* monoclinic (P21/c) ZrO2 with La on 3.12% of the cation sites, Sc on 3.12% of the cation sites and compensating vacancies on 1.56% of the O sites, stress-free, one quasi-random Zr30LaScO63 cell: r²SCAN+rVV10 average Born effective charge of La 4.36 e, average Born effective charge of Zr 5.28 e, average Born effective charge of Sc 4.02 e, average Born effective charge of O -2.65 e
* tetragonal (P42/nmc) Hf0.25Zr0.75O2 with La on 6.25% of the cation sites and compensating vacancies on 1.56% of the O sites, stress-free, one quasi-random Zr23Hf7La2O63 cell: r²SCAN+rVV10 average Born effective charge of La 4.27 e, average Born effective charge of Zr 5.39 e, average Born effective charge of Hf 5.30 e, average Born effective charge of O -2.69 e